Crystal, Symmetry, Method, Remark, B0 [GPa]
Rh3Cu2, R-3m, MACE-MPA-0 (machine-learned potential), -, 198
MnRhCu6, Fmmm, MACE-MPA-0 (machine-learned potential), -, 141
Pd6AlSb, Cmmm, PET-OMAD-S (machine-learned potential), -, 170
V5MnFe4, P4/mmm, r²SCAN, doubtful, 111
TaWB, P4/mbm, r²SCAN, -, 294
BaCuSbTe3, P21/m, MACE-MPA-0 (machine-learned potential), -, 26
SrMnTeO6, P312, r²SCAN, -, 110
RbLaS2, R-3m, PBEsol+D3, -, 40